First-principles data

When SnGe$_3$Te$_4$ in Pmmm is calculated with B3LYP, the calculated smallest direct gap is 0.422 eV.